| Formula | Space group | Case | Functional | Result |
|---|---|---|---|---|
| LaNSnY₂ | P4/mmm, tetragonal | - | DFT-r2SCAN | mean La Bader volume 23.2 Å³; mean Y Bader volume 17.8 Å³; mean Sn Bader volume 44.0 Å³; mean N Bader volume 15.7 Å³ |
| C₁₈H₁₇NO₄ | P1̄, triclinic | - | r2SCAN+rVV10 | dNN(C–H) 1.08 Å; dNN(C–O) 1.21 Å; shortest C–C bond length 1.35 Å; dNN(C–N) 1.36 Å |
| Ba2Zn4InAl3 | P-4m2 | - | DFT-r2SCAN | Ba 5p orbital occupancy per atom 6.0; mean energy of the filled barium 5p states measured from the Fermi level -13.29 eV; Zn 3d orbital occupancy per atom 10; mean energy of the filled zinc 3d states measured from the Fermi level -7.29 eV; In 5s orbital occupancy per atom 1.4; mean energy of the filled indium 5s states measured from the Fermi level -5.41 eV |
| Ag₅Zn₃ | Cmmm, orthorhombic | - | DFT-r2SCAN | Ag 4d PDOS at EF (states/eV/Ag atom) 0.038; Zn 3d PDOS at EF (states/eV/Zn atom) 0.004 |
| TiMn4Co10Ga5 | R-3m | - | DFT-r2SCAN | E_f -0.3 eV per atom |
| EuGe₃Mg₃ | Cmcm, orthorhombic | 151Eu nuclear gamma resonance (NGR) spectrum | DFT-r2SCAN | isomeric shift of Eu referred to EuF₃ -11.1 mm/s; eQV_zz(Eu) -1.48 mm/s; main component Vzz of the EFG tensor at Eu -1.17 ×10²¹ V/m²; η of the EFG at Eu 0.66 |
| InO₈Pd₆ | Fm3̄m, cubic | - | DFT-r2SCAN | interband contribution to ε2 at 3 eV 9.7; interband contribution to ε2 at 5 eV 4.9 |
| Sc4Nb2Sn3C3 | C2/c | - | DFT-r2SCAN | mean Sc Bader volume 10.6 Å³; mean Nb Bader volume 14.9 Å³; mean Sn Bader volume 29.2 Å³; mean C Bader volume 15.2 Å³ |
| S₇Sc₂Y₃ | Cm, monoclinic | - | DFT-r2SCAN | L* value 49; color coordinate a* -2; CIE b* -9; CIE 1976 a,b chroma 9 |
| Ni₂Rh₆Zn | C2/c, monoclinic | - | DFT-r2SCAN | dNN(Ni–Rh) 2.60 Å; dNN(Rh–Zn) 2.64 Å |
| As₂Pd₂Sr | P4/mmm, tetragonal | - | DFT-r2SCAN | interband contribution to ε2 at 0.5 eV 58; interband contribution to ε2 at 0.75 eV 34; interband contribution to ε2 at 1 eV 19; interband contribution to ε2 at 1.25 eV 14; interband contribution to ε2 at 1.5 eV 9.2; interband contribution to ε2 at 2 eV 13 |
| C₈H₇NO₃S | P2₁/m, monoclinic | - | r2SCAN+rVV10 | valence-band separation Ev1 − Ev2 0.06 eV |
| Mg₃Ni₂Zn | Fd3̄m, cubic | - | DFT-r2SCAN | interband contribution to ε2 at 0.5 eV 83; interband contribution to ε2 at 0.75 eV 33; interband contribution to ε2 at 1 eV 28; interband contribution to ε2 at 1.25 eV 28; interband contribution to ε2 at 1.5 eV 27; interband contribution to ε2 at 2 eV 19 |
| CoO₆TiW | P3̄1c, trigonal | - | r2SCAN+U | absolute value of the nuclear quadrupole coupling constant of titanium 7.81 MHz; highest NQR transition frequency for Ti 1.67 MHz; main component Vzz of the EFG tensor at W 11.6 ×10²¹ V/m²; η of the EFG at W 0.00; main component Vzz of the EFG tensor at O 2.99 ×10²¹ V/m²; η of the EFG at O 0.63 |
| Ga₂Sm | P6/mmm, hexagonal | - | DFT-r2SCAN | Sm 5d orbital occupancy per atom 2.0; mean energy of the filled samarium 5d states measured from the Fermi level -1.88 eV; Ga 4s orbital occupancy per atom 1.0; mean energy of the filled gallium 4s states measured from the Fermi level -7.05 eV; Ga 4p orbital occupancy per atom 2.3; mean energy of the filled gallium 4p states measured from the Fermi level -2.62 eV |
| Cu₂Te₂Y₇ | Imm2, orthorhombic | - | DFT-r2SCAN | Fermi-level DOS including spin-orbit effects 0.64 per eV per atom |
| AsCaKO₄ | Cmcm, orthorhombic | - | DFT-r2SCAN | K0 72 GPa |
| Cs₂Cu₃F₁₀Ni | P1̄, triclinic | - | r2SCAN+U | cell volume per atom 15 Å3/atom |
| SrY2Ir9 | R-3m | - | DFT-r2SCAN | Fermi-level DOS including spin-orbit effects 0.92 per eV per atom |
| CaCs₄O₁₂U₃ | Im3̄m, cubic | - | DFT-r2SCAN | electron effective mass 46.00 mₑ |
| HgI₆Li₂Mg | R3, rhombohedral | - | r2SCAN+rVV10 shifted to the HSE06 gap | refractive index perpendicular to the c axis at 589 nm 2.35; index of refraction for c-polarized light (589 nm) 2.08 |
| C₁₄H₂₆NiO₆ | P1̄, triclinic | - | r2SCAN+rVV10 | effective DOS Nv (T = 300 K) 6.2e+20 cm⁻³; separation of the two highest valence bands in the VBM spin channel 0.54 eV; E_VBM − E_VBM(opposite spin) 0.34 eV |
| La5SnSb4 | I4/m | - | r2SCAN+rVV10 | reflectivity at 450 nm 35 %; reflectivity at 550 nm 32 %; reflectivity at 633 nm 33 %; reflectivity at 650 nm 33 % |
| V4GeC2Sb | P-6m2 | - | DFT-r2SCAN | T_Curie 132 K; mean-field critical temperature 219 K; ΘCW 219 K; total magnon bandwidth W_mag 372 meV |